Simulation summary

Compound, Space group, Case, Theory, Remark, Result
the reaction CHCO* + O* → CCO* + OH* on Cu(111), -, -, RPBE//rev-vdW-DF2, -, activation energy Ea (reference: reactants adsorbed separately) 0.53 eV
amorphous Si:H at 10 at.% H concentration (cell composition H12Si108), -, "one Ar atom, site of lowest insertion energy in one supercell, nearest atom of the unperturbed glass 2.19 Å from its center, tightest contact Ar–H 2.48 Å", r2SCAN on r2SCAN+rVV10 geometries, not checked against measurements; a learned potential made the glass, "solution energy E_sol (gas-phase reference, negative = bound) 0.38 eV"
gas-phase reaction In(tfac)3 → In(tfac)2 + tfac, -, tfac: trifluoroacetylacetonato, PBE0-D3(BJ), not checked against measurements, bond-breaking enthalpy at 298 K 364.3 kJ/mol; molar reaction entropy Δ_rS_m at 298 K and 1 bar 219 J/(mol K)
homoepitaxial Ru adatom on Ru(10-10), -, -, transition-state theory on PBEsol, "the same calculation in r2SCAN+rVV10 missed its lab check on barriers; functionals disagree on its spin; the prefactor is assumed, and may be tenfold off", adatom-surface atom exchange rate per path at 25 °C 5.1e-20 s⁻¹; adatom-surface atom exchange rate per path at 100 °C 1.5e-13 s⁻¹; adatom-surface atom exchange rate per path at 250 °C 3.6e-06 s⁻¹; adatom-surface atom exchange rate per path at 400 °C 0.044 s⁻¹
Li-site K at the (11-20) 180° domain boundary in R3c LiNbO3, -, "on the Y wall with the defect in charge state 0 at (0.25, 0.25, 0.25) of the paraelectric parent's rhombohedral cell, one defect every 82 Å² of wall", r2SCAN on r2SCAN+rVV10 geometries, not checked against measurements, domain-wall binding energy of the defect (positive = bound) 0.110 eV; magnitude of the energy change of the defect from one domain to the other 0.001 eV
the gas-phase dissociative ionization e⁻ + TaMeCl4 → TaCl4 + CH3⁺ + 2 e⁻, -, -, PBE0-D3(BJ)//ωB97X-D3(BJ), not checked against measurements, thermodynamic threshold (T = 0 K) 12.31 eV
"fluorinated wurtzite ZnO(10-10), with 11.9 F per nm²", -, "reaction Zn* + 2 F* + CH3SH(g) → Zn vacancy + ZnF(SCH3)(g) + HF(g) at a top Zn atom (originally bonded to 4 F and 1 O), 1.34 nm² cell", ωB97M-V//r2SCAN+rVV10, "r2SCAN+rVV10 missed its lab check on which materials etch; the surface is metastable, as it has a lower form", overall ΔE per removed atom 2.42 eV
gas-phase dissociation SiMe3(tBu)⁺ → SiMe2(tBu) + CH3⁺, -, -, ωB97M-V//ωB97X-D3(BJ), not checked against measurements, energy change on dissociation at 0 K 5.52 eV
near-interface Ga dangling bond with three N back-bonds at Al2O3/Al0.25Ga0.75N(0001), -, "0.9 Å into the Al0.25Ga0.75N from interface 1, the Ga face, (0001), of Al0.25Ga0.75N against Al2O3, total charge +1, reaction: Ga-H + H on an anion → bare Ga + H2", r2SCAN + transition-state theory with a kT/h prefactor, one path at one site in one model; not checked against measurements, "log10 k_−1 (k_−1 in s⁻¹, reverse step, ZPE-corrected) at 125 °C 10.6; log10 k_−1 (k_−1 in s⁻¹, reverse step, ZPE-corrected) at 400 °C 11.7"
wurtzite GaN, P63mc, "Fe on Ga's site, charge 0, spin 5/2, about C3v symmetry, nucleus: N with 3 Ga at 1.95 Å and 1 Fe at 1.97 Å, 1.97 Å from the atom with the most spin", DD-PBE0 on HSE06 geometries, -, a_iso(¹⁴N) 4.95 MHz; b(¹⁴N) in A∥ = a + 2b 0.97 MHz; ¹⁴N NQCC -0.74 MHz; spin density integrated over the atom's Voronoi cell 0.172 electrons
α-cristobalite SiO2(101) slab terminated by 2.4 Me3SiO and 2.4 OH groups per nm² of surface, -, "C atom (bonded to 3 H and Ga; one of 3 alike) of intact adsorbed GaMe3, θ = 0.61 nm⁻²", r2SCAN+rVV10, one of several forms of this termination, bond distance R(C–H) 1.09 Å; bond distance R(C–Ga) 1.98 Å; vertical distance above the highest heavy atom of the adsorbate-free surface -0.4 Å
a-Ga-Zn-O (cation ratio Ga:Zn = 2:1), -, "O atom (bonded to 2 Ga and 1 Zn; 3.79 Å from the defect) at an O vacancy holding one H (charge -1; as H on metal; the missing O was bonded to 2 Ga and 1 Zn; nearest metals Ga at 1.4 Å, Zn at 1.5 Å, Ga at 2.1 Å, Zn at 3.1 Å and Ga at 3.3 Å)", r2SCAN meta-GGA, "not checked against measurements; a learned potential made the glass; metals trap two of the electrons, and in HSE06 such forms are almost never as stable as charge +1; without the cell's charged background, about 0.2 eV higher per unit of positive charge; with the core hole its sign may differ", initial-state contribution to the O 1s binding energy shift from the average over O atoms in the defect-free film -0.56 eV; defect-induced initial-state shift in the O 1s binding energy of the same atom -0.06 eV
oxygen interstitial (O_i) in a-In-Ga-Zn-O with In:Ga:Zn = 2:1:3, -, "Fermi energy at EC, chemical potential set by ½O2", HSE06 (relaxed in HSE06), "a learned potential made the glass; not checked against measurements, and a related check on crystals missed", "std. dev. of formation energy over sites, q = 0 0.25 eV; std. dev. of formation energy over sites, q = -1 0.33 eV; std. dev. of formation energy over sites, q = -2 0.44 eV"
a bilayer of α-In2Se3 (fourfold side up) on α-In2Se3 (fourfold side down) midway between AbBcA BaCcB and AbBcA CbAaC stacking, -, "sites lettered from the bottom, anions in capitals, doped by two symmetric gates, carriers at 300 K, atoms held fixed", rev-vdW-DF2 with spin-orbit coupling, not checked against measurements, electronic free energy relative to AbBcA BaCcB stacking with 3×10¹³ holes per cm² 24.35 meV per unit cell; electronic free energy relative to AbBcA BaCcB stacking with 1×10¹³ holes per cm² 24.21 meV per unit cell; electronic free energy relative to AbBcA BaCcB stacking with 0.3×10¹³ holes per cm² 24.08 meV per unit cell; electronic free energy relative to AbBcA BaCcB stacking with no carriers 24.02 meV per unit cell; electronic free energy relative to AbBcA BaCcB stacking with 0.3×10¹³ electrons per cm² 24.04 meV per unit cell; electronic free energy relative to AbBcA BaCcB stacking with 1×10¹³ electrons per cm² 24.01 meV per unit cell
gas-phase ion-pair formation e⁻ + RhCp(C2H4) → RhCp⁻ + C2H4⁺ + e⁻, -, -, PBE0-D3(BJ)//ωB97X-D3(BJ), not checked against measurements, thermodynamic threshold (T = 0 K) 11.43 eV
gaseous SiCl(OSiH3)⁻, -, "doublet, anion of: chloro(siloxo)silicon", ωB97X-D3(BJ), -, distance from the silicon centre to a ligand chlorine atom 2.262 Å; distance from the silicon centre to a ligand oxygen atom 1.726 Å; Cl-Si-O angle (at the central atom) 96 degrees
a-Ga-Zn-O (cation ratio Ga:Zn = 1:2), -, "Zn atom (bonded to 4 O; 2.94 Å from the defect) at an O vacancy holding one H (charge -1; as H on metal; the missing O was bonded to 1 Ga and 3 Zn; nearest metals Zn at 1.5 Å, Zn at 1.6 Å, Zn at 1.8 Å, Zn at 2.0 Å and Zn at 3.3 Å)", r2SCAN meta-GGA, "such values missed their lab check; a learned potential made the glass; metals trap two of the electrons, and in HSE06 such forms are almost never as stable as charge +1", ⁶⁷Zn NQCC (C_Q) 26.8 MHz; EFG asymmetry parameter η 0.47
a free-standing (110) film of 6 cation layers cut from tetragonal (P42/nmc) ZrO2, -, "indexed on a 3.6 × 3.6 × 5.2 Å cell, with 1 × (O replaced by NH) on each face per 26 Å² cell", one-shot HSE06 on r2SCAN+rVV10 orbitals and geometries, not checked against measurements; it may have no barrier to the lower form; only metastable, "surface formation energy (mean of both faces, relative to the crystal and free NH3 and H2O at 0 K) 2.34 J/m^2; energy with respect to the bulk monoclinic (P21/c) phase and isolated NH3 and H2O molecules at 0 K 741.7 meV per cation; energy of reaction of the bare film with NH3 to release H2O, per O replaced by NH (exothermic if negative) 0.923 eV"
clean NiSi(010) slab (Miller indices referred to the Pnma cell with b shortest), -, "Si atom (bonded to 3 H and N) of intact adsorbed trisilylamine, θ = 0.89 nm⁻²", r2SCAN+rVV10, "the thin slab distorts; the surface is metastable, as it has a lower form; partly dissociated, with a bond stretched by over 18%; at best metastable, as a reacted form is lower", bond distance R(Si–H) 1.48 Å; bond distance R(Si–N) 1.79 Å; vertical distance above the highest heavy atom of the adsorbate-free surface 2.8 Å
"trisilylamine adsorbed on bare cubic TaN(100), distorted", -, "coverage 0.65 per nm², reacted: split into SiH2 (on N and Ta), 3 × H (on Ta) and Si2NH4 (on N and Ta), 3 Si-H and 1 Si-N bonds opened", r2SCAN+rVV10, "this method missed its lab check; the thin slab distorts; the surface is metastable, as it has a lower form; other products may be lower", reactive adsorption energy relative to the gas-phase molecule (negative = exothermic) -4.04 eV
"Cu2O(100) with a bridging OH density of 5.6 nm⁻², as a model of the native oxide on Cu", -, "reaction Zr(NMe2)4 → Zr(NMe2)3* + NMe2* (with further changes of bonds; Zr(NMe2)4 = tetrakis(dimethylamido)zirconium), supercell area of 1.43 nm²", rev-vdW-DF2//r2SCAN+rVV10, not checked against measurements; other bonds change too, "energy of the adsorbed products relative to the separated reactants, with surface annealing -1.58 eV"
Si, Fd-3m, "(111) surface, 28.3 Å slab, cut between atomic planes 2.36 Å apart, reconstructed in a cell of 3.85 × 6.66 Å, for the Si atom 1.30 Å below the outermost atom", r2SCAN meta-GGA, -, Bader charge 0.08 e; nearest-neighbour Si-Si distance 2.368 Å
the gas-phase oxidative addition Ru(CO)4 + H2 → RuH2(CO)4, -, -, r2SCAN-D4//ωB97X-D3(BJ), the same calculation in ωB97M-V missed its lab check on transition metals' reaction enthalpies, ΔH_rxn at 298 K -105.6 kJ/mol
reaction TaHCp2* → TaCp2* + H* on Si-terminated TaSi2(10-12), -, -, optB88-vdW//rev-vdW-DF2, "the same calculation in rev-vdW-DF2 missed its lab check; the barrier may be too low, as DFT didn't follow the whole path; the barrier may be far too high, as the path may not begin at the reactant's lowest pose", forward activation barrier from the adsorbed reactant 1.05 eV
gas-phase reaction cyclo[C(CH3)CH2CH2CHCHCH] → cyclo[C(CH3)CHCH2CHCHCH] + H, -, -, ωB97M(2)//PBE0-D3(BJ), not checked against measurements, enthalpy of reaction at 298 K 321.7 kJ/mol
gas-phase dissociative ionization e⁻ + IrMe(CO) → IrMe + CO⁺ + 2 e⁻, -, -, ωB97M-V//ωB97X-D3(BJ), "not checked against measurements; includes a large, rough spin-orbit shift", thermodynamic threshold (T = 0 K) 16.10 eV
dissociative electron capture by gaseous TaFCl2 to give TaCl2 + F⁻, -, -, ωB97M-V//ωB97X-D3(BJ), not checked against measurements; a ground state's spin is unsure; spin-contaminated, thermodynamic threshold (T = 0 K) 3.23 eV
heavily Sb-doped Si3Ge (P-4m2) with 0.694% substitution on the Si sublattice (2.5×10²⁰ cm⁻³), -, "ordered alloy, periodic array of neutral dopants, site beside 2 Si and 2 Ge, at the undoped r2SCAN lattice, site symmetry mm2, no spin-orbit coupling", r2SCAN meta-GGA, "not checked against measurements; another form is close in energy, and other methods may prefer it; the sampled k-points may miss some valleys", height of the Fermi level above the conduction band bottom in the undoped crystal with the same free-electron density and a uniform neutralising background 0.252 eV
amorphous InGaZnO4 of low density (4.75 g/cm³), -, "Zn atom (bonded to 4 O; 3.13 Å from the defect) at an O vacancy (charge 0; the missing O was bonded to 3 In; nearest metals In at 1.7 Å, In at 1.9 Å, In at 2.0 Å, Zn at 3.1 Å and Zn at 3.4 Å)", r2SCAN meta-GGA, not checked against measurements; a learned potential made the glass; with the core hole its sign may differ, initial-state contribution to the Zn 1s binding energy shift from the average over Zn atoms in the defect-free film 0.18 eV; defect-induced initial-state shift in the Zn 1s binding energy of the same atom 0.03 eV
anatase polymorph of TiO2, -, "pseudomorphic (101) layer, equibiaxial strain +3%, crystal symmetry C2/m", r2SCAN+rVV10, not checked against measurements, "energy cost of straining the stress-free cell 54.6 meV per formula unit; average biaxial stress (+ tensile, − compressive) 8.1 GPa"
"NH3 adsorbed on chlorinated α-Al2O3(0001), with 5.1 terminal Cl and 5.1 bridging OH per nm²", -, "non-dissociative adsorption, θ = 0.73 nm⁻²", r2SCAN+rVV10, "not checked against measurements; at best metastable, as a reacted form is lower in r2SCAN+rVV10", "adsorption energy, defined as E(adsorbate/surface) − E(surface) − E(free adsorbate) -1.03 eV"
isolated system of one neutral beryllium atom and one neutral osmium atom, -, "lowest electronic state found, unrestricted calculation", scalar-relativistic r2SCAN, -, excess of α over β electrons at an interatomic distance of 0.45 Å 0.00; excess of α over β electrons at an interatomic distance of 0.5 Å 0.00; excess of α over β electrons at an interatomic distance of 0.6 Å 0.00; excess of α over β electrons at an interatomic distance of 0.7 Å 0.00; excess of α over β electrons at an interatomic distance of 0.8 Å 0.00; excess of α over β electrons at an interatomic distance of 0.9 Å 0.00